HSE06+D3(BJ) run on NbSe2 (space group P63/mmc), Sb substituting for Se (site 2 of 2), 1 in 32 (remark: doubtful: the cells may differ in a second way, such as a distortion that only some of them made, so their differences needn't come from the stated change) finished: ΔE_sub = 1.67 eV
MACE-MPA-0 (machine-learned potential) run on SnLa5Te4 (space group I4/m), substitutional Lu impurity at the La site (next to 1 Sn and 5 Te), 1 of 15 replaced finished: ΔE_sub = 1.01 eV
PBEsol run on ScSiSe3, substitutional Tl impurity at the Si site in a sheet, 1 of 8 replaced finished: ΔE_sub = 2.12 eV
r²SCAN-L run on B2 InPd, substitutional Au impurity at the Pd site, 1 of 16 replaced (remark: doubtful: it includes the strain energy of another functional's geometry) finished: ΔE_sub = 0.94 eV